C [Fd-3m], Be on C's site, charge +1, 3 unpaired electrons, no free-carrier scattering
functional: HSE06 (partly with r2SCAN force constants) + T-matrix and Boltzmann transport
remark: the same calculation in r2SCAN missed its lab check on dopants that give free carriers; leaves out scattering by the defect's spin or reorientation; from a small supercell, whose images affect the defect strongly
n_defect for a 10% reduction in κ_L at 300 K: 2.7e+18 cm^-3
n_defect for a 50% reduction in κ_L at 300 K: 4.4e+19 cm^-3

AlSb, interstitial Mg atom (Mg_i), charge +2, no free-carrier scattering
functional: PBEsol (partly with r2SCAN force constants) + T-matrix and Boltzmann transport
remark: the same calculation in r2SCAN missed its lab check on dopants that give free carriers; the defect's scattering is probably a little low
n_defect for a 10% reduction in κ_L at 300 K: 2.1e+19 cm^-3
n_defect for a 50% reduction in κ_L at 300 K: 3.5e+20 cm^-3